DFT results

Task: estimate the r²SCAN result for an O atom (neighbours Zn at 1.98 Å (which has 4 O), Zn at 2.03 Å (4 O), In at 2.15 Å (5 O), In at 2.28 Å (4 O); 2.82 Å from the defect) at an O vacancy (charge 0; the missing O was bonded to 2 In and 2 Zn; nearest metals In at 2.1 Å, Zn at 2.1 Å, Zn at 2.6 Å, In at 3.2 Å and In at 3.5 Å) in amorphous In-Ga-Zn oxide (In:Ga:Zn = 4:2:3) (remark: such values missed their lab check; a learned potential made the glass; it may ionize in a larger cell; includes a lasting rearrangement of the glass).
Answer: quadrupole coupling C_Q of ¹⁷O 2.99 MHz and field-gradient asymmetry η 0.70

Task: estimate the r²SCAN result for an O atom (bonded to 3 In at 2.09 to 2.21 Å) in amorphous In-Ga-Zn oxide (In:Ga:Zn = 10:1:1) (defect-free, quenched sample 3) (remark: such values missed their lab check; a learned potential made the glass).
Answer: quadrupole coupling C_Q of ¹⁷O -4.20 MHz and field-gradient asymmetry η 0.86

Task: estimate the LAK on r2SCAN geometries result for an O atom (bonded to 1 In, 2 Ga and 1 Zn at 1.90 to 2.33 Å) in amorphous indium gallium zinc oxide with an atomic ratio of In:Ga:Zn = 4:1:1 (defect-free, quenched sample 2) (remark: such values missed their lab check; a learned potential made the glass).
Answer: quadrupole coupling C_Q of ¹⁷O 3.42 MHz

Q: What does r²SCAN give for an O atom (bonded to 2 Ga and 1 Zn; 2.73 Å from the defect) at an O vacancy (charge +2; the missing O was bonded to 1 In, 1 Ga and 1 Zn; nearest metals Zn at 1.7 Å, In at 2.3 Å, Ga at 2.3 Å, Ga at 3.3 Å and Zn at 3.5 Å) in InGaZnO4 in a low-density amorphous state at 4.75 g/cm³ (remark: such values missed their lab check; a learned potential made the glass; the sign means little, as η is near 1)?
A: The quadrupole coupling C_Q of ¹⁷O is -5.12 MHz and the field-gradient asymmetry η is 0.93.

Q: What does LAK on r2SCAN geometries give for an O atom (bonded to 2 In and 1 Ga at 1.92 to 2.17 Å) in amorphous indium gallium zinc oxide with an atomic ratio of In:Ga:Zn = 2:2:1 (defect-free, quenched sample 6) (remark: such values missed their lab check; a learned potential made the glass)?
A: The quadrupole coupling C_Q of ¹⁷O is 4.61 MHz.

Q: What does r²SCAN give for an O atom (of a hydroxyl; neighbours Ga at 1.90 Å (which has 4 O), Ga at 1.96 Å (4 O); H at 0.991 Å; 0.99 Å from the defect) at interstitial H (charge -1; as a hydroxyl; nearest metals Ga at 2.4 Å, Ga at 2.5 Å, Ga at 2.5 Å, Ga at 2.7 Å and In at 3.3 Å) in amorphous indium gallium zinc oxide with an atomic ratio of In:Ga:Zn = 1:3:2 (remark: such values missed their lab check; a learned potential made the glass; it may ionize in a larger cell; metals trap two of the electrons, and in HSE06 such forms are almost never as stable as charge +1)?
A: The quadrupole coupling C_Q of ¹⁷O is 6.53 MHz and the field-gradient asymmetry η is 0.41.

Q: What does LAK on r2SCAN geometries give for an O atom (bonded to 1 In, 2 Ga and 1 Zn; to 2 Ga and 1 Zn without the defect; 2.88 Å from the defect) at interstitial H (charge -1; as H on metal; nearest metals Ga at 1.6 Å, Zn at 2.1 Å, Zn at 3.0 Å, In at 3.2 Å and Zn at 3.3 Å) in amorphous indium gallium zinc oxide with an atomic ratio of In:Ga:Zn = 1:1:2 (remark: such values missed their lab check; a learned potential made the glass; usually not the lowest form at this charge; includes a lasting rearrangement of the glass)?
A: The quadrupole coupling C_Q of ¹⁷O is 3.07 MHz.

Task: estimate the LAK on r2SCAN geometries result for an O atom (bonded to 3 In and 1 Ga; to 2 In and 1 Ga without the defect; 3.55 Å from the defect) at interstitial H (charge +1; as a hydroxyl; nearest metals In at 2.5 Å, In at 2.7 Å, In at 2.7 Å, In at 2.9 Å and In at 3.2 Å) in a-InGaO (In:Ga = 3:1) (remark: such values missed their lab check; a learned potential made the glass).
Answer: quadrupole coupling C_Q of ¹⁷O 4.26 MHz

Task: estimate the HSE06 on r2SCAN geometries result for an O atom (bonded to 3 In and 1 Zn; 2.41 Å from the defect) at an O vacancy holding one H (charge -1; as H on metal; the missing O was bonded to 3 In and 1 Zn; nearest metals Zn at 1.8 Å, In at 2.2 Å, In at 2.7 Å, In at 2.8 Å and In at 3.4 Å) in amorphous indium gallium zinc oxide with an atomic ratio of In:Ga:Zn = 2:1:1 (remark: such values missed their lab check; a learned potential made the glass; it may ionize in a larger cell; metals trap two of the electrons, and in HSE06 such forms are almost never as stable as charge +1).
Answer: quadrupole coupling C_Q of ¹⁷O -3.07 MHz

Q: What does HSE06 on r2SCAN geometries give for an O atom (neighbours Ga at 1.85 Å (which has 4 O), Zn at 1.99 Å (4 O), Zn at 2.06 Å (4 O), Zn at 2.40 Å (4 O); 2.82 Å from the defect) at an O vacancy (charge 0; the missing O was bonded to 2 Ga and 1 Zn; nearest metals Ga at 1.4 Å, Ga at 1.6 Å, Zn at 1.7 Å, Ga at 3.1 Å and Ga at 3.5 Å) in amorphous indium gallium zinc oxide with an atomic ratio of In:Ga:Zn = 1:1:4 (remark: such values missed their lab check; a learned potential made the glass)?
A: The quadrupole coupling C_Q of ¹⁷O is -3.48 MHz and the field-gradient asymmetry η is 0.85.

Task: estimate the HSE06 on r2SCAN geometries result for an O atom (bonded to 3 Ga at 1.83 to 2.00 Å) in amorphous Ga2O3 (defect-free, quenched sample 4) (remark: such values missed their lab check; a learned potential made the glass).
Answer: quadrupole coupling C_Q of ¹⁷O 6.28 MHz

Q: What does LAK on r2SCAN geometries give for an O atom (bonded to 1 In, 1 Ga and 1 Zn; 3.47 Å from the defect) at an O vacancy holding one H (charge +1; as H on metal; the missing O was bonded to 2 In and 1 Ga; nearest metals In at 2.0 Å, In at 2.1 Å, Ga at 3.0 Å, In at 3.3 Å and Zn at 3.3 Å) in amorphous In-Ga-Zn oxide (In:Ga:Zn = 1:2:1) (remark: such values missed their lab check; a learned potential made the glass)?
A: The quadrupole coupling C_Q of ¹⁷O is 4.89 MHz.

Q: What does LAK on r2SCAN geometries give for an O atom (bonded to 3 In and 1 Ga; 3.26 Å from the defect) at interstitial H (charge +1; as a hydroxyl; nearest metals In at 2.5 Å, In at 2.7 Å, In at 2.8 Å, Zn at 2.8 Å and In at 2.9 Å) in amorphous indium gallium zinc oxide with an atomic ratio of In:Ga:Zn = 2:1:2 (remark: such values missed their lab check; a learned potential made the glass; includes a lasting rearrangement of the glass)?
A: The quadrupole coupling C_Q of ¹⁷O is 2.96 MHz.

Q: What does HSE06 on r2SCAN geometries give for an O atom (bonded to 3 In and 1 Ga; 3.95 Å from the defect) at interstitial H (charge -1; as H on metal; nearest metals Ga at 1.7 Å, In at 2.0 Å, Ga at 3.3 Å, In at 3.3 Å and In at 3.4 Å) in a-InGaO (In:Ga = 1:1) (remark: such values missed their lab check; a learned potential made the glass; usually not the lowest form at this charge)?
A: The quadrupole coupling C_Q of ¹⁷O is -3.33 MHz.

Task: estimate the HSE06 on r2SCAN geometries result for an O atom (bonded to 2 In and 1 Zn; to 3 In and 1 Zn without the defect; 2.55 Å from the defect) at an O vacancy (charge +2; the missing O was bonded to 3 In and 2 Zn; nearest metals In at 2.0 Å, In at 2.4 Å, Zn at 2.5 Å, Zn at 2.7 Å and In at 2.7 Å) in a-InZnO (In:Zn = 1:1) (remark: such values missed their lab check; a learned potential made the glass).
Answer: quadrupole coupling C_Q of ¹⁷O 5.31 MHz

Q: What does LAK on r2SCAN geometries give for an O atom (bonded to 2 Ga and 1 Zn; 3.22 Å from the defect) at an O vacancy (charge 0; the missing O was bonded to 3 Ga; nearest metals Ga at 1.5 Å, Ga at 1.9 Å, Ga at 2.5 Å, Ga at 3.1 Å and Ga at 3.5 Å) in a-GaZnO (Ga:Zn = 5:1) (remark: such values missed their lab check; a learned potential made the glass)?
A: The quadrupole coupling C_Q of ¹⁷O is 4.37 MHz.